DFT results

Si(100)-(2×1) with NH2- and H-capped dimer ends, the NH2 ends all on one side of the row, recoil ejection of H from the surface, kick along the outward normal to the H atom, which has 1 H-Si bond to the surface and lies 0.89 Å below the highest atom, 1.18 nm² cell at 0 K by r2SCAN → bond length d_H–Si to the substrate before the impulse 1.50 angstrom, net atomic charge from Bader analysis of the H atom about to be kicked -0.62 e